Computed values

crystal, space group, theory, remark, elastic-constant Debye temperature TD [K]
tetragonal ordered Ca0.8Ba0.2Te, No. 139, GGA-PBEsol, -, 226.3
orthorhombic Be2PN3, No. 36, PET-OMAD-S (machine-learned potential), -, 1218
Ca2FeO3, Immm, r²SCAN, doubtful, 565.6
Ga3Al2Bi5, C2, PET-OMat-S (machine-learned potential), -, 182.9